Calculations on the aqueous cleavage of the Si-Si bond of SiH(SiH3)2-SiH3 (a cluster model of silicon) by HF2⁻ (1 further explicit water, etchant at 1 mol/L, associative path) with ωB97M-V/C-PCM//B3LYP-D4 (remark: this method missed its lab check; the change with temperature is unreliable; rough, as its top isn't a saddle; with so few waters the barrier may be far off) yield a log10 of the Eyring rate per bond in s⁻¹ (80 °C, 1 mol/L of etchant) of -5.3.
Calculations on the aqueous oxidation of the Si(OH)-Si back bond at a corner site of an H-capped Si10 cluster modelling silicon (111), by H2O2 with HCl (3 extra explicit H2O, preassociated etchant at 1 mol/L, multistep oxidation) with r2SCAN-D4/SMD//B3LYP-D4 (remark: this method missed its lab check; the change with temperature is unreliable) yield a log10 of the Eyring rate per bond in s⁻¹ (80 °C, 1 mol/L of preassociated etchant) of -0.7.
With PBE0-D3(BJ)/SMD//B3LYP-D4, we obtain for the aqueous oxidation of the Si-Ge bond of SiH2-Ge on an edge of a ten-atom cage cut from silicon and capped with H, as on a (100) face, with Si elsewhere (a cluster model of SiGe) by HO2⁻ (3 additional explicit water molecules, 1 M etchant, stepwise oxidation) (remark: this method missed its lab check; the change with temperature is unreliable; ωB97M-V's barriers for Ge and SiGe are far above those from measured etch rates) a log10 of the Eyring rate per bond in s⁻¹ (80 °C, 1 mol/L of etchant) of 4.3.
Calculations on the aqueous cleavage of the Ge-Si bond of GeH(OH)2-SiH3 (a cluster model of SiGe) by acid hydrolysis with H3O⁺ (3 further explicit waters, etchant at 1 mol/L, dissociative path) with ωB97M-V/C-PCM//B3LYP-D4 (remark: this method missed its lab check; the change with temperature is unreliable; probably too high, as the hydronium must stay beside the bond; ωB97M-V's barriers for Ge and SiGe are far above those from measured etch rates) yield a log10 of the Eyring rate per bond in s⁻¹ (80 °C, 1 mol/L of etchant) of -19.9 and a log10 of the Eyring rate per bond in s⁻¹ (160 °C, 1 mol/L of etchant) of -15.7.
With ωB97M-V/C-PCM//B3LYP-D4, we obtain for OH⁻ attack on a Si(OH)F2-OSiH3 cluster representing SiO2 with Si–O bond rupture in aqueous medium (no explicit water beyond the model, etchant concentration 1 mol·L⁻¹, associative mechanism) (remark: this method missed its lab check; the change with temperature is unreliable; with so few waters the barrier may be far off) a log10 of the Eyring rate per bond in s⁻¹ (80 °C, 1 mol/L of etchant) of 2.7.
Calculations on Si–O bond scission in Si(OSiH3)F2-OSiH3, a molecular model of SiO2, via acidic hydrolysis with H3O⁺ in water (with 2 extra explicit water molecules and 1 M etchant, via an associative route) with LC-ωPBE-D3(BJ)/SMD//B3LYP-D4 (remark: this method missed its lab check; the change with temperature is unreliable; a lower path may exist; probably too high, as the hydronium must stay beside the bond) yield a log10 of the Eyring rate per bond in s⁻¹ (80 °C, 1 mol/L of etchant) of -1.3 and a log10 of the Eyring rate per bond in s⁻¹ (160 °C, 1 mol/L of etchant) of -0.3.
With PBE0-D3(BJ)/SMD//B3LYP-D4, we obtain for the Si–N bond-breaking reaction between H3PO4 and SiF3-NHSiH3 (silicon nitride in the cluster approximation) under aqueous conditions (with 4 extra explicit water molecules and 1 M etchant, via an associative route) (remark: this method missed its lab check; the change with temperature is unreliable; another path, with a much lower barrier, may be taken instead; ωB97M-V's Si-N barriers are far below those from measured etch rates) a log10 of the Eyring rate per bond in s⁻¹ (80 °C, 1 mol/L of etchant) of 6.6 and a log10 of the Eyring rate per bond in s⁻¹ (160 °C, 1 mol/L of etchant) of 7.3.
Calculations on the H3O⁺ acid hydrolysis of the Si-H bond in Si(SiH3)2F-H in aqueous solution (Si cluster model) (with 3 extra explicit water molecules and 1 M etchant, via an associative route) with PBE0-D3(BJ)/SMD//B3LYP-D4 (remark: this method missed its lab check; the change with temperature is unreliable; probably too high, as the hydronium must stay beside the bond) yield a log10 of the Eyring rate per bond in s⁻¹ (80 °C, 1 mol/L of etchant) of -3.3 and a log10 of the Eyring rate per bond in s⁻¹ (160 °C, 1 mol/L of etchant) of -2.0.
Calculations on the wet-etch step in which OH⁻ breaks the Si-O bond of Si(OH)3-OH in water (no explicit water beyond the model, etchant concentration 1 mol·L⁻¹, associative mechanism) with ωB97M-V/C-PCM//B3LYP-D4 (remark: this method missed its lab check; the change with temperature is unreliable; with so few waters the barrier may be far off) yield a log10 of the Eyring rate per bond in s⁻¹ (80 °C, 1 mol/L of etchant) of 5.1.
Calculations on Si-Br acid hydrolysis of Si(SiH3)3-Br with H3O⁺ (halogen-etched Si cluster model, aqueous) (1 extra explicit H2O, 1 M etchant, associative mechanism) with LC-ωPBE-D3(BJ)/SMD//B3LYP-D4 (remark: this method missed its lab check; the change with temperature is unreliable; rough, as its top isn't a saddle; with so few waters the barrier may be far off) yield a log10 of the Eyring rate per bond in s⁻¹ (80 °C, 1 mol/L of etchant) of -6.4 and a log10 of the Eyring rate per bond in s⁻¹ (160 °C, 1 mol/L of etchant) of -4.3.
With DLPNO-CCSD(T)/CBS//B3LYP-D4 plus ωB97M-V/SMD solvation, we obtain for HF attack on an In(OH)2(H2O)-AsH2 cluster representing InAs with In–As bond rupture in aqueous medium (no added explicit waters, c(etchant) = 1 mol dm⁻³, path starting with coordination of the new group to the metal) (remark: this method missed its lab check; the change with temperature is unreliable; the metal has fewer neighbors than in many solids, so may react far more easily than its film; the metal may hold too few waters; ωB97M-V's barriers on metals are below measured ones) a log10 of the Eyring rate per bond in s⁻¹ (80 °C, 1 mol/L of etchant) of -5.8.
With PBE0-D3(BJ)/SMD//B3LYP-D4, we obtain for Si-C scission of SiF3-CF3 by undissociated HF in water, modelling a low-k film before or after plasma exposure (with 3 extra explicit water molecules and 1 M etchant, via an associative route) (remark: this method missed its lab check; the change with temperature is unreliable) a log10 of the Eyring rate per bond in s⁻¹ (80 °C, 1 mol/L of etchant) of -5.0.
Calculations on the aqueous oxidation of the Si-Ge bond of Si(OH)2F-GeH3 (a cluster model of SiGe) by peracetic acid (3 further explicit waters, etchant at 1 mol/L, multistep oxidation) with LC-ωPBE-D3(BJ)/SMD//B3LYP-D4 (remark: this method missed its lab check; the change with temperature is unreliable; ωB97M-V's barriers for Ge and SiGe are far above those from measured etch rates) yield a log10 of the Eyring rate per bond in s⁻¹ (80 °C, 1 mol/L of etchant) of -1.6.
Calculations on the aqueous cleavage of the In-O bond of InCl2(H2O)-OIn(OH)2(H2O) (a cluster model of In2O3) by HF (3 further explicit waters, etchant at 1 mol/L, a path on which the metal first binds the new group) with ωB97M-V/C-PCM//B3LYP-D4 (remark: this method missed its lab check; the change with temperature is unreliable; the metal has fewer neighbors than in many solids, so may react far more easily than its film; the metal may hold too few waters; ωB97M-V's barriers on metals are below measured ones; forms with a further bridge, which can be much lower, were left out) yield a log10 of the Eyring rate per bond in s⁻¹ (80 °C, 1 mol/L of etchant) of 6.8.
Calculations on HF attack on a SiH(GeH3)2-OH cluster representing SiGe with Si–O bond rupture in aqueous medium (with 3 extra explicit water molecules and 1 M etchant, via an associative route) with PBE0-D3(BJ)/SMD//B3LYP-D4 (remark: this method missed its lab check; the change with temperature is unreliable) yield a log10 of the Eyring rate per bond in s⁻¹ (80 °C, 1 mol/L of etchant) of 2.9.
Calculations on HF2⁻ cleavage of Si-O in Si(CH2SiH3)(OH)2-OSiH3(aq), a cluster model of a low-κ film or a silane monolayer (with 3 extra explicit water molecules and 1 M etchant, via an associative route) with r2SCAN-D4/SMD//B3LYP-D4 (remark: this method missed its lab check; the change with temperature is unreliable) yield a log10 of the Eyring rate per bond in s⁻¹ (80 °C, 1 mol/L of etchant) of 3.6.